Calculated properties

DFT-r2SCAN gives the point defect Vac_Sc^{×} (site 1 of 2) in YScAlN3 (P3m1, #156) (simulation box of 48 atoms) (remark: doubtful: the moment doesn't fit the electron count, so bands are partly filled on this k-mesh) a total spin magnetic moment of the cell of 2.831 μ_B and a maximum spin magnetic moment on a single atom of 0.312 μ_B. DFT-r2SCAN predicts that the point defect Vac_Sr^{×} in SrZrGeO5 (C2/c, #15) (simulation box of 32 atoms) has a total spin magnetic moment of the cell of 2 μ_B and a maximum spin magnetic moment on a single atom of 0.539 μ_B.